Simulation summary

Task: estimate the ωB97M(2)//PBE0-D3(BJ) result for the gas-phase reaction Lu(OiPr)3 → LuH(OiPr)2 + Me2CO (remark: not checked against measurements).
Answer: ΔH(298 K) of reaction 216.6 kJ/mol

Q: What does binary-encounter-Bethe (BEB) theory on Hartree-Fock orbitals with an ωB97M-V threshold give for gaseous LuCl2 (name: lutetium dichloride) (remark: not checked against measurements; Hartree-Fock's electronic state may differ from DFT's)?
A: The total ionisation cross section σ_ion for 8 eV electrons is 0.171 Å², the total ionisation cross section σ_ion for 10 eV electrons is 0.537 Å², the total ionisation cross section σ_ion for 12 eV electrons is 0.840 Å², the total ionisation cross section σ_ion for 15 eV electrons is 2.31 Å², the total ionisation cross section σ_ion for 20 eV electrons is 4.90 Å² and the total ionisation cross section σ_ion for 30 eV electrons is 7.87 Å².

Task: estimate the optB88-vdW//rev-vdW-DF2 result for Cp adsorbed on Mo(110) precovered with 11.4 O per nm² (1.75 nm² cell) (remark: the same calculation in rev-vdW-DF2 missed its lab check on clean surfaces; the layer has a lower arrangement that the search missed; the clean surface's cell may differ in width).
Answer: ΔE_ads relative to the clean surface (positive = weaker adsorption) 0.80 eV

Task: estimate the transition-state theory on ωB97M-V//r²SCAN+rVV10 result for the reaction Ru(tmm)(CO)2* + H2 → Ru(tmm)(CO)2(H2) (which leaves the surface) on AlN(0001), with NH2 on three in four of the top Al atoms and NH3 on the rest, carrying the product of Ru(tmm)(CO)3 → Ru(tmm)(CO)2* + CO (1.00 nm² cell, gas at 10 Pa) (remark: not checked against measurements; the polar slab has an unscreened field; the precursor's own reaction is doubtful).
Answer: Arrhenius activation energy of the reaction from the adsorbed state at 250 °C 0.86 eV, log10[k(250 °C)/s⁻¹] for the adsorbed precursor state reacting 3.7, log10 of the back-reaction rate constant in s⁻¹ at 250 °C 5.7 and log10 γ (γ = reaction probability per collision) at 250 °C -8.5

Task: estimate the DD-r²SCAN result for Co replacing Zr in monoclinic zirconia (in its lowest form at each charge) (remark: the supercell may bias an open shell's anisotropy; not checked against measurements).
Answer: min eig(Pij), elastic dipole tensor, q = -2, EF − E_VBM = 0 (positive for expansion) -2.3 eV, middle principal elastic dipole moment at charge -2, Fermi level at VBM (sign convention: positive expands the crystal) -0.5 eV and maximum principal elastic dipole, charge -2, EF − E_VBM = 0 (positive for expansion) 7.7 eV

Task: estimate the ωB97M-V//r²SCAN+rVV10 result for the reaction SiCl2(g) + H* → SiHCl2* (insertion in a surface bond) at a surface Si atom on H-covered Si(001)-2×1, strained by +3.0% in its plane (2.51 nm² cell) (remark: not checked against measurements).
Answer: ΔE_ads before reaction (negative if bound) -0.64 eV and reaction energy from separated reactants to product -1.85 eV

Q: What does PBE0-D3(BJ)//ωB97X-D3(BJ) give for the gas-phase dissociative ionization e⁻ + BMe2(OH2) → BMe2⁺ + H2O + 2 e⁻ (remark: not checked against measurements)?
A: The thermochemical onset at 0 K is 6.30 eV.

Task: estimate the HSE06 ΔSCF on r²SCAN+rVV10 geometries result for a surface Ti atom (bonded to 5 O, and to O of the adsorbate; 0.6 Å below the adsorbate-free surface's top heavy atom) beside intact adsorbed MoO2Cl2 on clean (101)-oriented anatase-type TiO2 surface (coverage 0.86 per nm²) (remark: its lab check passed, but had no case like this; partly dissociated, with a bond stretched by over 18%; less sure for a transition metal in a compound).
Answer: EB(Ti 2p3/2) − EB(substrate Ti 2p3/2) 0.03 eV

Q: What does B2GP-PLYP-D3(BJ)//ωB97X-D3(BJ) give for gaseous MoOS (name: oxosulfidomolybdenum) (remark: not checked against measurements; spin-contaminated)?
A: The IE_v is 8.80 eV.

Task: estimate the DFT-PBEsol result for the polar orthorhombic Pca2_1 phase of HfO2 with 12.5% of its cations replaced by Al clustered on neighbouring sites and 3.12% of its O sites vacant for charge compensation (stress-free, Hf28Al4O62 cell) (remark: not checked against measurements).
Answer: polycrystalline bulk modulus in the Hill approximation 187 GPa and shear modulus (Voigt–Reuss–Hill average) 93 GPa

Q: What does transition-state theory on PBEsol with r²SCAN+rVV10's prefactor give for an isolated Cu adatom on a pseudomorphic Au monolayer on Ru(0001) (remark: not checked against measurements; the added element's arrangement is assumed; only a scale, as the barrier is under 3 kT)?
A: The per-path rate constant for hopping in the lowest-barrier direction at 250 °C is 2.1e+11 s⁻¹ and the per-path rate constant for hopping in the lowest-barrier direction at 400 °C is 3.5e+11 s⁻¹.

Task: estimate the HSE06 on r²SCAN+rVV10 geometries result for Zn and Si co-doped wurtzite GaN (16.7% and 16.7% of cation sites, respectively) ((0001) film at -2% biaxial strain, one quasi-random Ga32Zn8Si8N48 cell) (remark: this method missed its lab check).
Answer: theoretical bandgap (counting any defect levels) 2.71 eV

Task: estimate the PBE0-D3(BJ)//ωB97X-D3(BJ) result for the gas-phase ionizing electron–Fe(O2CH)2 collision yielding Fe(O2CH) + O2CH⁺ + 2e (fragment ion rearranged) (remark: not checked against measurements; a ground state's spin is unsure).
Answer: thermochemical onset at 0 K 12.41 eV

Task: estimate the RPBE//r²SCAN+rVV10 result for the reaction AlMe2(OiPr) → AlMe2* + OiPr* (AlMe2(OiPr) = isopropoxodimethylaluminium) on clean (100) surface of TiN (1.16 nm² cell) (remark: r2SCAN+rVV10 missed its lab check on barriers).
Answer: Ea from the adsorbed state 1.89 eV and saddle-point energy relative to the isolated reactants 1.17 eV

Task: estimate the HSE06 ΔSCF on r²SCAN+rVV10 geometries result for an F atom (in FN; bonded to N; accepting an H bond from O) of reacted NF3 (split into FNO (with O from the slab, with no bond to the surface) and 2 × F (on Si)) on amorphous SiO2 surface with OH at an areal density of 4.1 nm⁻² (coverage 0.69 per nm²) (remark: not checked against measurements; one small patch, and a learned potential made the glass; the surface is metastable, as it has a lower form; other products may be lower; less sure, as electrons probably drifted into a level that the hole pulls down).
Answer: F 1s binding energy shift relative to F bonded to N in gas-phase NF3 -4.31 eV

Q: What does DFT-r2SCAN give for GaN (wurtzite), Lu content 16.7% of cation sites ((0001) film at 0% biaxial strain, one quasi-random Ga40Lu8N48 cell) (remark: not checked against measurements)?
A: The ε⊥^S (static, E ⊥ c) is 10.13 and the c-axis static dielectric constant, strain-clamped is 11.76.